Relaxed structures from a DFT study of the gas-phase ligand exchange Ti(N(CH3)2)3Cp + AlCl3 → Ti(N(CH3)2)3Cl + AlCpCl2

They can include metastable forms and fragments. Learned potentials proposed many of the starting structures.

The reactants' complex (1 Al, 11 C, 3 Cl, 23 H, 3 N and 1 Ti atoms, singlet), relaxed in ωB97X-D3(BJ):
42
pbc="F F F"
Ti 0.08 -0.354 -0.231
C -0.829 -0.428 2.709
H -1.679 -0.966 2.261
H -0.111 -1.164 3.09
H -1.2 0.144 3.571
N -0.179 0.481 1.731
C -1.043 1.687 1.596
H -2.059 1.412 1.276
H -1.113 2.213 2.563
H -0.616 2.382 0.865
C -2.806 -0.463 -0.536
H -3.62 0.276 -0.652
H -3.126 -1.398 -1.038
H -2.712 -0.674 0.539
N -1.565 0.049 -1.084
C -1.674 0.275 -2.514
H -0.697 0.524 -2.95
H -2.372 1.105 -2.733
H -2.056 -0.625 -3.035
C 2.697 0.779 -1.378
H 3.152 -0.17 -1.08
H 2.836 0.915 -2.467
H 3.237 1.587 -0.857
N 1.284 0.832 -1.035
C 0.738 2.123 -1.467
H 0.861 2.24 -2.56
H 1.272 2.944 -0.967
H -0.329 2.21 -1.231
C 0.823 -2.379 0.831
H 1.032 -2.429 1.896
C -0.415 -2.635 0.189
H -1.351 -2.903 0.68
C -0.23 -2.464 -1.204
H -0.996 -2.575 -1.971
C 1.119 -2.084 -1.419
H 1.571 -1.852 -2.384
C 1.769 -2.048 -0.159
H 2.806 -1.792 0.042
Al 1.468 1.128 2.532
Cl 2.129 2.902 1.557
Cl 0.946 1.586 4.551
Cl 2.957 -0.394 2.475

The products' complex (1 Al, 11 C, 3 Cl, 23 H, 3 N and 1 Ti atoms, singlet), relaxed in ωB97X-D3(BJ):
42
pbc="F F F"
Ti -0.697 0.362 0.069
C -0.687 3.339 -0.247
H -0.359 3.868 -1.162
H -1.767 3.162 -0.322
H -0.496 4.013 0.61
N 0.023 2.084 -0.096
C 1.462 2.277 -0.015
H 1.738 2.863 0.881
H 1.99 1.315 0.044
H 1.836 2.819 -0.904
C -3.566 0.552 -0.923
H -4.274 -0.238 -0.609
H -3.146 0.28 -1.9
H -4.139 1.49 -1.042
N -2.504 0.715 0.041
C -2.933 1.107 1.372
H -3.629 0.367 1.807
H -3.421 2.099 1.366
H -2.066 1.176 2.056
C -1 -1.57 -2.096
H -1.797 -1.887 -1.413
H -0.306 -2.422 -2.223
H -1.457 -1.365 -3.083
N -0.311 -0.386 -1.605
C 0.646 0.103 -2.581
H 1.42 -0.66 -2.788
H 0.146 0.34 -3.538
H 1.144 1.01 -2.223
C 3.014 -1.309 0.13
H 3.245 -0.634 -0.697
C 2.038 -2.277 0.127
H 1.366 -2.526 -0.695
C 2.011 -2.91 1.45
H 1.762 -3.974 1.569
C 3.128 -2.304 2.193
H 3.418 -2.574 3.21
C 3.683 -1.321 1.408
H 4.487 -0.645 1.705
Al 0.523 -1.955 2.36
Cl 0.667 0.233 2.259
Cl -1.322 -2.03 1.168
Cl 0.131 -2.588 4.335
